DFT results

When the elementary step *Ti(CH$_3$)Cl$_3$ → *Ti(CH$_3$)Cl$_2$ + *Cl on Si-terminated C54-TiSi$_2$(111) in the presence of 3.7 preadsorbed N(CH$_3$)$_2$ per nm² (surface cell area 1.36 nm²) is calculated with harmonic transition-state theory on RPBE//rev-vdW-DF2 (remark: the barrier may be far too high, as the path may not begin at the reactant's lowest pose; the saddle has no imaginary mode on a rigid slab; the surface itself rearranges; the layer rearranges into a higher form than its reference, and a lower one may exist; may be too fast, as any rise to the separated fragments isn't counted), the log10 k$_f$(200 °C) in s⁻¹ is -24.8, the log10 k$_f$(300 °C) in s⁻¹ is -18.6, the log10 k$_f$(400 °C) in s⁻¹ is -14.3 and the log10(s$_r$) at 300 °C, with s$_r$ the reactive sticking coefficient without blocking by the layer is -35.5.

When an O atom (bonded to 1 Ga and 2 Zn; 3.16 Å from the defect) at interstitial H (charge +1; as a hydroxyl; nearest metals Zn at 2.2 Å, Ga at 2.5 Å, Zn at 2.5 Å, Zn at 2.9 Å and Ga at 3.0 Å) in Ga-Zn-O in the amorphous phase (Ga:Zn at. ratio 1:2) is calculated with r2SCAN (remark: such values missed their lab check; a learned potential made the glass), the ¹⁷O QCC (C_Q) is 4.31 MHz and the quadrupolar asymmetry parameter η$_Q$ is 0.67.

We ran TASK on Pt on Si's site near the interface of pseudomorphic Si0.75Ge0.25 on Si(001) (d = 2.1 Å from interface 1 into Si$_{0.75}$Ge$_{0.25}$, NN: 4 Si) (remark: one site in one model) and found that its ε(0/-1) − E$_{VBM}$, Si$_{0.75}$Ge$_{0.25}$ is 0.53 eV.

When the dissociation of adsorbed C$_2$H$_5$ into adsorbed CH$_3$ and CH$_2$ on the Al-terminated Ni$_2$Al$_3$(10$\bar{1}$1) surface is calculated with harmonic transition-state theory on optB88-vdW//rev-vdW-DF2 (remark: the same calculation in rev-vdW-DF2 missed its lab check on barriers), the log10 k$_f$(200 °C) in s⁻¹ is -6.5, the log10 k$_f$(300 °C) in s⁻¹ is -3.1, the log10 k$_f$(400 °C) in s⁻¹ is -0.6 and the log₁₀(k_−1/s⁻¹), reverse step, per site with θ = 1 for each reacting adsorbate, T = 300 °C is -8.2.